Simulation summary

| crystal | space group | system | functional | remark | result |
|---|---|---|---|---|---|
| product complex of the gas-phase abstraction MoH2Cp2 + F → MoHCp2 + HF | - | total electron spin 1/2 | PBE0-D3(BJ)//ωB97X-D3(BJ) | not checked against measurements | enthalpy at 298 K relative to the separated reactants -318.5 kJ/mol |
| the gas-phase reaction MoH2Cp2 + Si(OCH3)(OSiH3)3 → MoH(OSi(OSiH3)3)Cp2 + CH4 | - | second reactant: a molecular model of a methoxy group; surface modeled: silica | PBE0-D3(BJ)//ωB97X-D3(BJ) | not checked against measurements | reaction enthalpy at 298 K -116.9 kJ/mol |
| clean GaP(110) surface | - | etch step CHF3(g) → CHF2 (on 1 P) + F (on 1 Ga) (CHF3 breaking its C-F bond), cell area 1.25 nm² | RPBE//r2SCAN+rVV10 | not checked against measurements | activation barrier (from the adsorbed state) 1.54 eV; transition-state energy (relative to the separated reactants) 1.66 eV; reverse barrier 1.98 eV; overall barrier (largest rise from any state to a later one) 1.66 eV |
| α-cristobalite SiO₂(101) with an F coverage of 4.9 nm⁻² | - | ligand transfer F* + ZrCl4 → Cl* + ZrFCl3, which hands Cl to a top Si atom (originally bonded to 3 O and 1 F), cell area 1.63 nm² | r2SCAN+rVV10 | - | zero-point correction to the activation barrier (from the adsorbed state) -0.01 eV; zero-point correction to the transition-state energy (relative to the separated reactants) 0.00 eV; zero-point correction to the adsorption energy before reaction 0.01 eV; zero-point correction to the reaction energy (from the separated reactants to the separated products) -0.02 eV |
| Pca2₁ HfO₂ with 12.5% Ce on the cation sites | - | (001) layer under equibiaxial strain of 0%, one Hf₂₈Ce₄O₆₄ special quasi-random cell, domain-wall-free switching through Pbcm with oxygen displaced across the cation layers | LDA | not checked against measurements | switching barrier 163.8 meV per formula unit; energy of the reversed state relative to the start, with the dopants left in place -0.3 meV per formula unit; spontaneous polarization (half the charge switched along c) 71.8 μC/cm² |
| GaAs | F4̄3m, No. 216 | nickel on the gallium sublattice at the Ga-core Lomer dislocation, Burgers vector 1/2⟨110⟩, line along ⟨110⟩, glide plane (001), core structure: 5/7 ring, one defect per 16.0 Å of line | r2SCAN | the crystal between the cell's cores is strongly sheared | distance from Ni to its nearest atom (at the core, charge -1) 2.32 Å; Löwdin charge of Ni (at the core, charge -1) 0.78 e; Hirshfeld moment of Ni (at the core, charge -1) 1.21 μB; distance of its best site from the core's centre (charge -1) 9.0 Å; excess Voronoi volume of its best site in the clean core (charge -1) 1.5 % |
| α-Al₂O₃ | - | aluminum-site chromium, charge +2, spin 1/2, about C1 symmetry, nucleus: Cr with 6 O at 1.68 to 1.98 Å, part of the defect and with the most spin | DD-PBE0 on HSE06 geometries | transition-metal guests' couplings missed their lab check; the orbital term is left out, and may be large | isotropic ⁵³Cr hyperfine coupling a 28.8 MHz; axial ⁵³Cr hyperfine coupling b (A∥ = a + 2b) 26.6 MHz |
| rocksalt PbSe | - | lead-site chromium | r2SCAN+rVV10 | this charge state isn't settled | distance from the Cr atom to its nearest neighbour, Se (charge +1) 2.62 Å; displacement of the Cr atom from the lattice site (charge +1) 0.01 Å; distance from the Cr atom to its nearest neighbour, Se (charge 0) 2.71 Å; displacement of the Cr atom from the lattice site (charge 0) 0.03 Å |